DFT results

ωB97M-V//ωB97X-D3(BJ) gives the gas-phase oxidative addition MoCl4 + NH3 → MoH(NH2)Cl4 (remark: this method missed its lab check on transition metals' reaction enthalpies; a species has a lower, rearranged form) a reaction enthalpy at 298 K of 126.8 kJ/mol, a Gibbs energy of reaction at 100 °C and 1 bar of 185.6 kJ/mol, a Gibbs energy of reaction at 200 °C and 1 bar of 200.8 kJ/mol, a Gibbs energy of reaction at 300 °C and 1 bar of 215.5 kJ/mol and a Gibbs energy of reaction at 400 °C and 1 bar of 230.0 kJ/mol.
RPBE//PBE0-D3(BJ) gives the gas-phase reaction Al(CH3CH(CH2)CH3)F2 → Al(CH3)F2 + CH3CHCH2 (remark: the same calculation in ωB97M-V missed its lab check) a reaction enthalpy at 298 K of 40.0 kJ/mol.
r²SCAN-D4//PBE0-D3(BJ) predicts that the gas-phase reaction Al(EtCp)Cl2 → Al(cyclo[C(CH2)CHCHCHCH])Cl2 + CH3 (remark: not checked against measurements) has a reaction enthalpy at 298 K of 294.8 kJ/mol.
r²SCAN-D4//ωB97X-D3(BJ) predicts that gas-phase H2 oxidative addition to the (acac)Cu fragment giving (acac)CuH2 (acac: acetylacetonate) (remark: the same calculation in ωB97M-V missed its lab check on transition metals' reaction enthalpies; a species has a lower, rearranged form; a species is a high-lying triplet, not what would really form) has a reaction enthalpy at 298 K of 174.0 kJ/mol.
CCSD(T)//ωB97X-D3(BJ) predicts that the gas-phase reaction MoO2Br2 + Si(OH)(OSiH3)3 → MoO2(OH)Br + SiBr(OSiH3)3 (second reactant: a molecular model of a lone silanol; surface modeled: silica) (remark: not checked against measurements) has a reaction enthalpy at 298 K of 54.6 kJ/mol.
ωB97M-V//ωB97X-D3(BJ) predicts that the gas-phase abstraction Rh(acac)(cod) + H → Rh(cyclo[CH2CH2CHCHCH2CHCHCH])(acac) + H2 (acac: acetylacetonate, cod: 1,5-cyclooctadiene) (remark: this method missed its lab check on transition metals' reaction enthalpies) has a reaction enthalpy at 298 K of -61.9 kJ/mol, a Gibbs energy of reaction at 100 °C and 1 bar of -74.6 kJ/mol, a Gibbs energy of reaction at 200 °C and 1 bar of -78.2 kJ/mol, a Gibbs energy of reaction at 300 °C and 1 bar of -81.9 kJ/mol and a Gibbs energy of reaction at 400 °C and 1 bar of -85.6 kJ/mol.
CCSD(T)//PBE0-D3(BJ) gives the gas-phase reaction PH2(tBu) → P(tBu) + H2 (remark: not checked against measurements) a reaction enthalpy at 298 K of 220.6 kJ/mol.
PBE0-D3(BJ) predicts that the gas-phase reaction CH3NHCHCH2 → CH3NCHCH2 + H (remark: not checked against measurements) has a reaction enthalpy at 298 K of 346.1 kJ/mol and a reaction entropy at 298 K and 1 bar of 112 J/(mol K).
PW6B95-D3(BJ)//ωB97X-D3(BJ) gives the gas-phase oxidative addition Ir(C2H4)Cp + CH3CH2I → Ir(C2H4)(C2H5)CpI (remark: the same calculation in ωB97M-V missed its lab check on transition metals' reaction enthalpies) a reaction enthalpy at 298 K of -196.0 kJ/mol.
r²SCAN-D4//PBE0-D3(BJ) predicts that the gas-phase reaction VO(OiPr)3 → VO(OH)(OiPr)2 + propene (remark: not checked against measurements) has a reaction enthalpy at 298 K of 79.9 kJ/mol.
rev-vdW-DF2//PBE0-D3(BJ) predicts that the gas-phase reaction cyclo[C(CH2CH3)(SiH3)CHCHCHCH] → cyclo[C(CHCH3)CHCHCHCH] + SiH4 (remark: not checked against measurements) has a reaction enthalpy at 298 K of 86.4 kJ/mol.
RPBE//PBE0-D3(BJ) predicts that the gas-phase reaction cyclo[CH2CHCHCH2CHCHCHCH] → cyclo[CCCH2CHCHCH2CHCH] + H2 (remark: not checked against measurements) has a reaction enthalpy at 298 K of 200.4 kJ/mol.
PBE0-D3(BJ)//ωB97X-D3(BJ) gives the oxidative addition [Rh(Me-amd)(CO)] + SiH4 → [RhH(Me-amd)(SiH3)(CO)] in the gas phase (Me-amd: N,N'-dimethylacetamidinate) (remark: the same calculation in ωB97M-V missed its lab check on transition metals' reaction enthalpies; the bond is only partly broken in the product) a reaction enthalpy at 298 K of -165.8 kJ/mol.
r²SCAN-D4//PBE0-D3(BJ) gives the gas-phase reaction Rh(EtCp)(chd) + H2 → RhH(chd) + EtCpH (chd: 1,3-cyclohexadiene) (remark: not checked against measurements) a reaction enthalpy at 298 K of 241.3 kJ/mol.
PBE0-D3(BJ)//ωB97X-D3(BJ) gives the gas-phase reaction HfCp2Cl2 + Si(NH2)4 → Hf(NHSi(NH2)3)CpCl2 + CpH (second reactant: a molecular model of an amino group; surface modeled: silicon nitride) (remark: not checked against measurements; the new group bends back onto the metal, which a surface may not allow) a reaction enthalpy at 298 K of 8.5 kJ/mol.
r²SCAN-D4//ωB97X-D3(BJ) predicts that the gas-phase abstraction Ru(CH2CHCHCH2)(PhEt) + H → Ru(cyclo[C(CH2CH2)CHCHCHCHCH])(CH2CHCHCH2) + H2 (PhEt: ethylbenzene) (remark: the same calculation in ωB97M-V missed its lab check on transition metals' reaction enthalpies) has a reaction enthalpy at 298 K of -26.7 kJ/mol.
ωB97M-V//PBE0-D3(BJ) predicts that the gas-phase reaction Rh(MeCp)(chd) → Rh(cyclo[CH2CHCHCHCHCH])(MeCp) + H (chd: 1,3-cyclohexadiene) (remark: not checked against measurements) has a reaction enthalpy at 298 K of 341.1 kJ/mol.
PBE0-D3(BJ)//ωB97X-D3(BJ) predicts that the gas-phase reaction WF6 + HOSiH2OSiH2OH → W(OSiH2OSiH2OH)F5 + HF (second reactant: a molecular model of a pair of neighbouring silanols; surface modeled: silica) (remark: not checked against measurements) has a reaction enthalpy at 298 K of -25.3 kJ/mol.
PBE0-D3(BJ)//ωB97X-D3(BJ) predicts that the gas-phase ligand exchange Rh(acac)(cod) + Zn(C2H5)2 → Rh(C2H5)(cod) + Zn(C2H5)(acac) (acac: acetylacetonate, cod: 1,5-cyclooctadiene) (remark: not checked against measurements) has a reaction enthalpy at 298 K of 22.9 kJ/mol.
PBE0-D3(BJ)//ωB97X-D3(BJ) gives the gas-phase conversion of Zn(C2H5)2 to Zn(C2H5)I via protonolysis by HI with release of C2H6 a reaction enthalpy at 298 K of -191.3 kJ/mol.
r²SCAN-D4//PBE0-D3(BJ) predicts that the gas-phase reaction SiH3(NEt2) → SiH(NEt2) + H2 has a reaction enthalpy at 298 K of 155.2 kJ/mol.
r²SCAN-D4//PBE0-D3(BJ) predicts that the gas-phase reaction Al(C2H5)2I → Al(C2H5) + CH3CH2I (remark: not checked against measurements) has a reaction enthalpy at 298 K of 318.5 kJ/mol.
CCSD(T)//PBE0-D3(BJ) gives the gas-phase reaction TiMe4 + H2S → TiMe3(SH) + CH4 (remark: not checked against measurements) a reaction enthalpy at 298 K of -136.8 kJ/mol.
CCSD(T)//ωB97X-D3(BJ) predicts that the insertion reaction Al(CH3)2Cl + SiF2 → Al(SiF2CH3)(CH3)Cl in the gas phase has a reaction enthalpy at 298 K of -128.2 kJ/mol.
PW6B95-D3(BJ)//ωB97X-D3(BJ) gives the addition reaction WO2Cl2 + H2O → WO(OH)2Cl2 in the gas phase (remark: not checked against measurements) a reaction enthalpy at 298 K of -40.4 kJ/mol.
ωB97M-V//ωB97X-D3(BJ) predicts that the gas-phase ligand exchange Nb((CH3)3CN)(N(CH3)2)3 + Al(CH3)3 → Nb((CH3)3CN)(N(CH3)2)2(CH3) + Al(N(CH3)2)(CH3)2 (remark: not checked against measurements) has a reaction enthalpy at 298 K of -3.0 kJ/mol, a Gibbs energy of reaction at 100 °C and 1 bar of -7.4 kJ/mol, a Gibbs energy of reaction at 200 °C and 1 bar of -9.2 kJ/mol, a Gibbs energy of reaction at 300 °C and 1 bar of -11.0 kJ/mol and a Gibbs energy of reaction at 400 °C and 1 bar of -12.9 kJ/mol.
ωB97M-V//ωB97X-D3(BJ) gives the ligand-exchange pathway from WF6 + AlI3 to WF5I + AlFI2 in the gas phase (remark: not checked against measurements) a reaction enthalpy at 298 K of 33.1 kJ/mol, a Gibbs energy of reaction at 100 °C and 1 bar of 22.5 kJ/mol, a Gibbs energy of reaction at 200 °C and 1 bar of 19.6 kJ/mol, a Gibbs energy of reaction at 300 °C and 1 bar of 16.6 kJ/mol and a Gibbs energy of reaction at 400 °C and 1 bar of 13.6 kJ/mol.
ωB97M-V//ωB97X-D3(BJ) predicts that the addition reaction MoO2F2 + HI → MoO(OH)F2I in the gas phase (remark: not checked against measurements) has a reaction enthalpy at 298 K of -18.7 kJ/mol, a Gibbs energy of reaction at 100 °C and 1 bar of 30.8 kJ/mol, a Gibbs energy of reaction at 200 °C and 1 bar of 44.2 kJ/mol, a Gibbs energy of reaction at 300 °C and 1 bar of 57.5 kJ/mol and a Gibbs energy of reaction at 400 °C and 1 bar of 70.7 kJ/mol.
ωB97M-V//ωB97X-D3(BJ) gives the gas-phase reaction HF + cyclo[NHSiH2NHSiH2] → NH2SiH2NHSiH2F (second reactant: a molecular model of a silazane ring of two Si; surface modeled: silicon nitride) (remark: not checked against measurements; a structure keeps a stray imaginary mode) a reaction enthalpy at 298 K of -179.3 kJ/mol, a Gibbs energy of reaction at 100 °C and 1 bar of -138.8 kJ/mol, a Gibbs energy of reaction at 200 °C and 1 bar of -127.4 kJ/mol, a Gibbs energy of reaction at 300 °C and 1 bar of -115.8 kJ/mol and a Gibbs energy of reaction at 400 °C and 1 bar of -104.3 kJ/mol.
CCSD(T)//PBE0-D3(BJ) predicts that the gas-phase reaction SiCl3(NEtMe) → SiCl3(NHMe) + C2H4 (remark: not checked against measurements) has a reaction enthalpy at 298 K of 74.3 kJ/mol.
CCSD(T)//ωB97X-D3(BJ) gives the gas-phase reaction HfCpCl3 + C6H5OH → Hf(OC6H5)Cl3 + CpH (second reactant: a molecular model of a phenolic hydroxyl; surface modeled: an oxidised carbon mask, or a resist) (remark: not checked against measurements) a reaction enthalpy at 298 K of 18.5 kJ/mol.
ωB97M(2)//PBE0-D3(BJ) predicts that the gas-phase reaction HI → H + I (remark: not checked against measurements) has a reaction enthalpy at 298 K of 292.1 kJ/mol.